DFT results

crystal & system & functional & remark & result \\
\hline
HfF4(100) & reaction Hf(OH)3* + F* + H2O(g) → Hf(OH)4* + HF(g) at a top Hf atom (originally bonded to 6 F), 1.52 nm² cell & rev-vdW-DF2//r²SCAN+rVV10 & not checked against measurements & reaction energy of the ligand uptake step 0.38 eV \\
C_Se substitution with a neighbouring V_Se on the far side of free-standing 1L 2H-MoSe$_{2}$ & - & r²SCAN+rVV10 & such values missed their lab check & E(−/2−) - E$_{VBM}$ 2.16 eV; E$_{CBM}$ - E(−/2−) -0.59 eV; (-1/-2) charge transition level relative to the vacuum level -3.42 eV \\